beta-gallium(III) oxide (C2/m, no. 12), W at the Ga position (WGa), octahedral Ga site, charge +2, 1 unpaired electron by DFT-HSE06 -> minimum principal value of the onsite force-constant tensor Φ<sub>ii</sub> of the tungsten atom 30.3 eV/Å², intermediate principal value of the onsite force-constant tensor Φ<sub>ii</sub> of the tungsten atom 36.1 eV/Å², on-site spring constant k<sub>max</sub> of tungsten in the direction of greatest stiffness 43.6 eV/Å²